Simulation summary

MgSeO3 (magnesium selenite) (space group Pnma)
functional: r2SCAN meta-GGA
bulk modulus B0: 94 GPa

Al2Ir2La (space group P4/nmm), (103)-oriented surface
functional: DFT (PBE)
surface energy σ: 1.42 J/m2

AlBaGe (space group P-6m2), (10-11)-oriented surface
functional: RPBE
dissociative adsorption barrier of gas-phase NH3 (RPBE): 0.61 eV
RPBE energy barrier for NH3 dissociation from the molecularly adsorbed state: 1.02 eV
ETS for NH3 dissociation in RPBE: 0.61 eV
RPBE E_ads(NH3, molecular): -0.41 eV
final-state energy EFS for NH3 dissociation (adjacent fragments, RPBE): -0.40 eV

Rb2Ge2O3 (space group I213)
functional: HSE06 hybrid DFT
calculated smallest valence-to-conduction band separation at the same k-point: 2.57 eV